Simulation summary

[PBEsol+D3(BJ)+SOC] AlCuAg (space group Imm2), at 1.5 GPa: density of states within about 0.2 eV of the Fermi energy = 0.222 states/eV per atom, mean magnitude of the group velocity on the Fermi surface = 10.96 10⁵ m/s
[DFT-LDA] SnLiMg (space group F-43m), uniaxially strained by +3% along [111]: density of states within about 0.2 eV of the Fermi energy = 0.429 states/eV per atom, mean magnitude of the group velocity on the Fermi surface = 8.320 10⁵ m/s, total energy per atom referenced to zero strain = 2.635 meV per atom, σ (uniaxial, tension positive) = 1.265 GPa
[r²SCAN] ordered NiGe0.5Si0.5 (space group P2_1/m): density of states within about 0.2 eV of the Fermi energy = 0.273 states/eV per atom
[GGA-PBE] VTaS5 (space group I4mm), at 4 GPa: density of states within about 0.2 eV of the Fermi energy = 0.524 states/eV per atom
[DFT-LDA] CrMoN2 (space group P-3m1) (remark: doubtful): density of states within about 0.2 eV of the Fermi energy = 0.687 states/eV per atom, mean magnitude of the group velocity on the Fermi surface = 4.344 10⁵ m/s
[DFT-LDA] MoNbSe2Te2 (space group P2/m) (remark: doubtful: it relaxed to a cell whose proportions differ from the given one's by over 8%): density of states within about 0.2 eV of the Fermi energy = 0.530 states/eV per atom
[GGA-PBEsol] TiNbRu2 (space group Fm-3m) (remark: doubtful): density of states within about 0.2 eV of the Fermi energy = 0.876 states/eV per atom
[DFT-LDA] Ni2CaAs2 (space group I4/mmm): density of states within about 0.2 eV of the Fermi energy = 0.514 states/eV per atom
[PBE+D3(BJ)] ZnGeN2 (space group P-6m2), on the lattice of ZnSiN2: density of states within about 0.2 eV of the Fermi energy = 0.280 states/eV per atom, mean magnitude of the group velocity on the Fermi surface = 4.283 10⁵ m/s
[AM05] Heusler GaMnCo2, uniaxially strained by +1.5% along [110]: density of states within about 0.2 eV of the Fermi energy = 0.631 states/eV per atom, mean magnitude of the group velocity on the Fermi surface = 1.846 10⁵ m/s, spin polarization near the Fermi level = 66.38 %, largest on-site spin moment = 2.652 Bohr magnetons; vs experiment: unstrained GaMnCo2 (L21, Fm-3m): ordered moment 3 μB (for Mn)
[GGA-PBEsol] D022-TiGa3 (space group I4/mmm), on the lattice of TiAl3: density of states within about 0.2 eV of the Fermi energy = 0.405 states/eV per atom, mean magnitude of the group velocity on the Fermi surface = 4.999 10⁵ m/s, free-carrier plasma energy averaged over all directions = 4.474 eV, Drude ħω_p (ab-plane component) = 4.581 eV, Drude plasma energy ħω_p along the c axis = 4.250 eV, orientation-averaged ρλ product = 14.20 10⁻¹⁶ Ω m²
[GGA-PBE] Zn2CaNSb (space group Pmmm), at 4.5 GPa: density of states within about 0.2 eV of the Fermi energy = 0.271 states/eV per atom
[LDA (VWN)] Si3C (space group R3m), uniaxially strained by -3% along [0001]: density of states within about 0.2 eV of the Fermi energy = 0.197 states/eV per atom, mean magnitude of the group velocity on the Fermi surface = 6.951 10⁵ m/s
[AM05] hcp Cd (space group P63/mmc), -1% biaxial strain in the (0001) plane (remark: doubtful): density of states within about 0.2 eV of the Fermi energy = 0.204 states/eV per atom
[MS2] AuCs2F4 (space group I4/mmm): density of states within about 0.2 eV of the Fermi energy = 0.389 states/eV per atom
[DFT-LDA] NiCoFe2 (space group Pmm2), in the Fe2PdNi lattice: density of states within about 0.2 eV of the Fermi energy = 1.085 states/eV per atom, mean magnitude of the group velocity on the Fermi surface = 2.345 10⁵ m/s, spin polarization near the Fermi level = -65.15 %, largest on-site spin moment = 2.610 Bohr magnetons
[PW91] SrAg2 (space group Imma), +3% biaxial strain in the (001) plane: density of states within about 0.2 eV of the Fermi energy = 0.394 states/eV per atom
[r²SCAN] TiHfSe2Te2 (space group P3m1), (0001)-plane biaxial strain: -0.5% (remark: doubtful): density of states within about 0.2 eV of the Fermi energy = 0.224 states/eV per atom
[PBE+D3(BJ)] Cu2ZnGeTe4 (space group I-42m), +2.4% biaxial strain in the (001) plane, other dimensions held (remark: doubtful): density of states within about 0.2 eV of the Fermi energy = 0.136 states/eV per atom
[WC] GaAlO3 (space group Pm-3m): density of states within about 0.2 eV of the Fermi energy = 0.449 states/eV per atom
[PBEsol+D3(BJ)] Sn2AuSb2 (space group C222) (remark: doubtful: the cells may differ in a second way, such as a distortion that only some of them made, so their differences needn't come from the stated change): density of states within about 0.2 eV of the Fermi energy = 0.472 states/eV per atom
[GGA-PBE] B20 nickel monosilicide, uniaxially strained by +3% along [110]: density of states within about 0.2 eV of the Fermi energy = 0.329 states/eV per atom, total energy per atom referenced to zero strain = 3.597 meV per atom, σ (uniaxial, tension positive) = 2.496 GPa
[GGA-PBEsol] ordered TaGa0.5Al0.5 (space group Cmmm): density of states within about 0.2 eV of the Fermi energy = 0.408 states/eV per atom, mean magnitude of the group velocity on the Fermi surface = 5.513 10⁵ m/s
[GGA-PBEsol] AlCaGe (space group P-6m2): density of states within about 0.2 eV of the Fermi energy = 0.343 states/eV per atom, mean magnitude of the group velocity on the Fermi surface = 6.812 10⁵ m/s
[rVV10] 1T-titanium(IV) selenide: density of states within about 0.2 eV of the Fermi energy = 0.298 states/eV per atom, mean magnitude of the group velocity on the Fermi surface = 3.465 10⁵ m/s
[GGA-PBEsol] NbTiSr2O6 (space group P4/mmm), (100)-plane biaxial strain: +0.8%: density of states within about 0.2 eV of the Fermi energy = 0.211 states/eV per atom, total energy per atom referenced to zero strain = 1.590 meV per atom, average in-plane stress (tensile positive) = 2.688 GPa
[r²SCAN] beta-Ti3Au (space group Pm-3n), +2% biaxial strain in the (001) plane: density of states within about 0.2 eV of the Fermi energy = 0.945 states/eV per atom, total energy per atom referenced to zero strain = 10.87 meV per atom, average in-plane stress (tensile positive) = 5.392 GPa
[GGA-PBEsol] RuBi2PbO6 (space group Pmm2): density of states within about 0.2 eV of the Fermi energy = 0.224 states/eV per atom
[DFT-LDA] Co4Nb3Ti (space group P4/mmm), (001)-plane biaxial strain: -2%: density of states within about 0.2 eV of the Fermi energy = 1.639 states/eV per atom, largest on-site spin moment = 0.002 Bohr magnetons
[GGA-PBE] Ni3PtGeSi3 (space group Pm), at 6 GPa: density of states within about 0.2 eV of the Fermi energy = 0.288 states/eV per atom
[GGA-PBE] Heusler ZnNi2Ge: density of states within about 0.2 eV of the Fermi energy = 0.529 states/eV per atom, mean magnitude of the group velocity on the Fermi surface = 5.827 10⁵ m/s
[GGA-PBE] TaMoCSn (space group Pmm2), in the GeMoCSn lattice: density of states within about 0.2 eV of the Fermi energy = 0.906 states/eV per atom, mean magnitude of the group velocity on the Fermi surface = 2.936 10⁵ m/s